1. Ac<sub>2</sub>NiPdO<sub>6</sub> [R-3]: r2SCAN+rVV10 ρ 9.46 g/cm3, formation energy with respect to competing phases -27 meV per atom, cohesive energy E<sub>c</sub> 5.83 eV/atom
2. EuRhC<sub>2</sub> [Amm2]: r²SCAN ρ 7.98 g/cm3, formation energy with respect to competing phases 25 meV per atom, cohesive energy E<sub>c</sub> 5.97 eV/atom, DOS(E<sub>F</sub>) 0.67 per eV per atom